Computed values

[HSE06 (relaxed in HSE06)] N on O's site in amorphous InGaZnO4, at an O site originally bonded to Ga at 1.89 Å, Zn at 1.95 Å, In at 2.12 Å (remark: a learned potential made the glass; not checked against measurements, and a related check on crystals missed; one site in one model): (0/-1) thermodynamic transition level below the conduction band edge = 0.94 eV, (0/-1) thermodynamic transition level above the valence band edge = 1.50 eV